We ran r2SCAN on BeCo2Re2Si (space group C2/m, No. 12) and found that its formation energy is -0.31 eV/atom.